crystal & symmetry & case & theory & remark & result \\
\hline
CdMnSSe & Cm & (001) in-plane biaxial strain of -0.5% & PBEsol & - & volume 24.4 Å³/atom \\
Ta2NbC3 & P-6m2 & -3% uniaxial strain along [0001] & PBEsol & - & density of states within about 0.4 eV of the Fermi level 0.394 states/eV per atom \\
ordered Hg0.5Cd0.5Se & P3m1 & applied [1-100]–[0001] shear of +4.5% & PBE0 & doubtful: the step to a band edge, which was taken from another method's bands, may not hold here & calculated band gap 1.01 eV \\
ordered InSe0.5S0.5 & P-6m2 & (0001) in-plane biaxial strain of +1.5% & r2SCAN+D4 & - & calculated band gap 0.66 eV \\